- YFe<sub>4</sub>B<sub>4</sub> [P4<sub>2</sub>/n]: r2SCAN meta-GGA calculated density 6.24 g/cc, energy relative to competing phases 40 meV per atom, atomisation energy per atom 5.63 eV atom⁻¹, density of states at the Fermi level 0.39 per eV per atom